Simulation summary

According to PBEsol on HSE06 geometries, Ga on As's site next to Ga on As's site in zinc-blende GaAs (F-43m) (charge 0, spin 1, about Cs symmetry) (remark: the ground state is unsure; not a gapped ground state in this method) has a net spin on all the As atoms of 0.88 electrons and a net spin on all the Ga atoms of 1.12 electrons.